Computed values

When As_Si at the coincidence interface of B20 CoSi(001) with O-terminated α-quartz SiO<sub>2</sub>(0001) (area per solute 1.54 nm², supercell with 8:7 surface cells, rotation angle 0°, in-plane strains in SiO<sub>2</sub> of 2.9% and 1.8%) is calculated with r²SCAN (remark: not checked against measurements; an idealized interface, with no sites tried inside the SiO2; the partner has distorted; the host has moments that may be an artifact; the interface was relaxed in a higher electronic state; the conductor would break within itself first; the fracture surfaces are metastable; the bare oxygen-rich face may have a lower form), the energy to move a solute from a substitutional site in bulk CoSi to the CoSi fracture surface (negative if bound) is -2.57 eV.